Simulation summary

tetragonal Ru-Co-Ag compound Ru<sub>6</sub>CoAg (space group P4/mmm), zinc-for-silver substitution (ZnAg), substitution level 1/4 by PET-OMat-S (machine-learned potential) → substitution energy E<sub>sub</sub> -1.35 eV